Simulation summary

Compound, Symmetry, Case, Method, Remark, Total magnetic moment per atom [μB per atom], measured
CsCl-type HfCo (110) surface, -, film thickness 8.8 Å, DFT-PBEsol, not the ground state; doubtful, 0.00, -
VCrF6, R-3, -, DFT-PBEsol, -, 0.62, -
ScMnNi2P2 (010) surface, Pmc21, film thickness 6.9 Å, DFT-PBE, -, 0.47, -
MnFeCo, Fmm2, -, PW91, -, 1.69, -
FeO (iron monoxide), P42/mmc, -, revPBE, not the ground state, 0.99, -
CuNi2I6, C2/m, -, WC, not the ground state, 0.39, -
Ba2NiWO6, Fm-3m, -, PBEsol+U, -, 0.20, -
Co2Cu2Al, Imm2, "(110) surface, 8.3 Å film", DFT (r2SCAN), -, 0.63, -
MgGdGa, P-62m, -, DFT (r2SCAN), -, 2.36, -
MoFe2B4 (001) surface, Immm, film thickness 18.8 Å, LDA (VWN), -, 0.25, -
B20 manganese silicide (001) surface, -, film thickness 9.0 Å, DFT-PBE, -, 0.77, -
Fe2As, P4/nmm, "(100) surface, 8.9 Å film", DFT (r2SCAN), -, 1.64, -
B2 CoFe, Pm-3m, "(110) surface, 6.0 Å film", WC, -, 2.27, -
MnHgTe2 (11-20) surface, R3m, film thickness 9.1 Å, DFT-PBE, not the ground state, 1.25, -
VPtSi, F-43m, -, DFT-PBE, -, 0.33, -
FeCo4 (001) surface, Immm, film thickness 12.6 Å, vdW-DF-cx, -, 1.84, -
NiAs-type CrTe, P63/mmc, -, hybrid DFT (HSE06), -, 1.99, saturation moment per atom 1.25 μB (0 K)
CoAg (11-20) surface, R-3m, film thickness 5.3 Å, DFT-PBEsol, -, 0.89, -
L10 NiFe, P4/mmm, "(110) surface, 7.0 Å film", DFT-PBEsol, -, 1.72, -
NiAs-type chromium monoantimonide (11-20) surface, -, film thickness 8.0 Å, DFT-PBE, -, 1.50, -
CeLaTe6, Amm2, "sheet, 1 layer", DFT (r2SCAN), -, 0.10, -
FeCoPt (100) surface, Imm2, film thickness 5.3 Å, RPBE, -, 1.75, -
MnBi (manganese bismuthide), P63/mmc, "(11-20) surface plane, film thickness 8.3 Å", DFT-PBEsol, -, 1.70, -
CuCrSe2 (copper chromium diselenide), R3m, "(11-20) surface plane, film thickness 3.6 Å", DFT-PBE, -, 0.75, -